Computed values

When RuCl4 adsorbed on Ru(0001) with an Al precoverage of 13.8 nm⁻² (lateral cell area: 1.02 nm²) is calculated with r2SCAN+rVV10//rev-vdW-DF2 (remark: the same calculation in rev-vdW-DF2 missed its lab check on clean surfaces; may be bound too weakly, as this method favours another spin), the adsorption energy, with more negative values meaning stronger binding is -6.24 eV.

We ran r2SCAN+rVV10 on C2H4/m-HfO2(-111), hydroxylated (terminal OH: 2.3 nm⁻², bridging OH: 2.3 nm⁻², H2O: 2.3 nm⁻²) (0.76 intact molecules per nm²) (remark: not checked against measurements) and found that its Ead (negative values indicate attraction to the surface) is -0.46 eV.